Simulation summary

| compound | symmetry | system | method | remark | surface energy [J/m²] |
|---|---|---|---|---|---|
| Zr2Ga(11-20) surface | No. 194 | slab thickness = 9.6 Å | PBEsol | - | 1.78 |
| HfNb2Mo8(0 0 1) surface | No. 12 | slab thickness = 13.7 Å | MACE-MPA-0 (machine-learned potential) | - | 2.85 |
| Mg2PdAu8(0 0 1) surface | No. 12 | slab thickness = 12.4 Å | HSE06 | doubtful: it includes the strain energy of another functional's geometry | 1.06 |
| ordered Hg0.4Zn0.6Se0.8Te0.2(0 1 0) surface | No. 44 | slab thickness = 4.2 Å | MACE-MPA-0 (machine-learned potential) | - | 0.15 |
| CdSn3Te4(1 1 0) surface | No. 123 | slab thickness = 12.4 Å | PBEsol | - | 0.23 |
| SrSn2Te3(0 1 0) surface | No. 71 | slab thickness = 9.6 Å | BEEF-vdW | doubtful: it includes the strain energy of another functional's geometry | 0.30 |
| Zr4C2TeSe | P-6m2 | (11-20) surface, 6.9 Å film | PBEsol | - | 2.01 |
| VMo2 | C2/m | (001) surface, 4.4 Å film | LDA | doubtful: it includes the strain energy of another functional's geometry | 3.28 |
| MgLa3Al2(1 1 0) surface | No. 123 | slab thickness = 10.6 Å | mBEEF | doubtful: it includes the strain energy of another functional's geometry | 0.80 |
| Au2Ag3(10-11) surface | No. 166 | slab thickness = 9.9 Å | PBEsol | - | 1.18 |
| Ta2Al3(1 0 0) surface | No. 43 | slab thickness = 9.1 Å | r2SCAN+SOC | doubtful: it includes the strain energy of another functional's geometry | 1.76 |
| Cs2TcBr4I2 | I4/mmm | (100) surface, 15.5 Å film | PBEsol | - | 0.11 |
| germanium disulphide (GeS2) | No. 43 | (0 1 0) surface plane, slab thickness = 9.4 Å | r²SCAN | - | 0.32 |
| CaCuIn2(0 1 0) surface | No. 63 | slab thickness = 16.0 Å | LDA | - | 0.90 |
| CdZnS2 | Pmn21 | (110) surface, 10.2 Å film | r²SCAN | - | 0.41 |
| Ba3GeO(1 0 0) surface | No. 62 | slab thickness = 11.3 Å | r²SCAN | - | 0.47 |
| CrRh2 | Cmcm | (010) surface, 6.8 Å film | PBEsol | - | 3.13 |
| Ti4SnN2O(11-20) surface | No. 187 | slab thickness = 6.1 Å | r²SCAN | - | 1.91 |
| CaMn4Ge6 | I-42m | (001) surface, 13.1 Å film | MACE-MPA-0 (machine-learned potential) | - | 1.17 |
| Ga2AlNAs2(0 1 0) surface | No. 8 | slab thickness = 7.5 Å | HISS | doubtful: it includes the strain energy of another functional's geometry | 0.64 |
| NbPtPd4 | Cmmm | (100) surface, 3.9 Å film | PBEsol | - | 2.16 |
| Cu2GeS3 | Imm2 | (100) surface, 7.5 Å film | r2SCAN+SOC | doubtful: it includes the strain energy of another functional's geometry | 0.40 |
| Mg2Sc6N(1 1 1) surface | No. 225 | slab thickness = 20.9 Å | HISS | doubtful: it includes the strain energy of another functional's geometry | 1.26 |
| In2GaSb3(1 1 0) surface | No. 12 | slab thickness = 8.6 Å | HSE06 | doubtful: it includes the strain energy of another functional's geometry | 0.43 |
| Li3ClI2(1 0 0) surface | No. 44 | slab thickness = 4.3 Å | r²SCAN | - | 0.14 |
| ZrTiZnGa(1 0 0) surface | No. 119 | slab thickness = 6.2 Å | LDA | doubtful: it includes the strain energy of another functional's geometry | 2.09 |
| ordered Mg0.2Cd0.4Zn0.4Se(11-20) surface | No. 160 | slab thickness = 4.1 Å | r²SCAN | - | 0.33 |
| LaNbPO(1 0 0) surface | No. 129 | slab thickness = 12.0 Å | LDA | doubtful: it includes the strain energy of another functional's geometry | 1.57 |
| Ba2Ag(1 0 0) surface | No. 139 | slab thickness = 12.2 Å | HSE06 | doubtful: it includes the strain energy of another functional's geometry | 0.47 |
| LiSnS2(10-10) surface | No. 166 | slab thickness = 4.3 Å | PBEsol | doubtful: a label or description may not fit the structure that was computed | 0.35 |
| TlCdAsBr6(11-20) surface | No. 149 | slab thickness = 13.9 Å | r2SCAN+SOC | doubtful: it includes the strain energy of another functional's geometry | 0.08 |
| Ti6CoCu(1 0 0) surface | No. 139 | slab thickness = 4.2 Å | EAM (force field) | - | 1.51 |